With r²SCAN+rVV10, we obtain for the band of the symmetric C-H stretch of CH3 bonded to O (3 modes per cell) at the reacting site before the step O-Hf(OMe)3* → O-HfH(OMe)2* + H2C=O (earlier: Hf(OMe)4 monomer binds at O-H and loses OMe as MeOH) on alpha-cristobalite SiO2 (101) surface carrying 4.9 × 10¹⁴ single silanols/cm² (A_cell = 1.6 nm²) a mean bond length ⟨r⟩ of the stretching bonds of 1.095 Å and an interatomic force constant along the bond axis, from the Cartesian Hessian of 29.1 eV/Å².